First-principles data

At the r²SCAN level, SnAs₂O₇ [P2₁/c, #14] shows a volume per atom of 14.0 Å3/atom.
According to r²SCAN, magnesium dimolybdate [P2₁/c, #14] has a modulus of rigidity (G) of 17.7 GPa, an E of 44.9 GPa, a Poisson ratio of 0.27, a calculated density of 3.44 g/cm^3, an inverse volume compressibility of 25.1 GPa and an AU of 3.3.
At the r²SCAN+rVV10 level, Ni₂TaTe₃ [P2₁/m, #11] shows an elastic constant C11 of 39.2 GPa, an elastic constant C12 of 26.6 GPa, an elastic constant C13 of 24.1 GPa, an elastic constant C22 of 93.6 GPa, an elastic constant C23 of 33.1 GPa and an elastic constant C33 of 98.1 GPa.
At the r²SCAN level, ZnIrSc [P6̄2m, #189] shows an intensity reflection coefficient at 450 nm of 53 %, an intensity reflection coefficient at 550 nm of 43 %, an intensity reflection coefficient at 633 nm of 53 % and an intensity reflection coefficient at 650 nm of 59 %.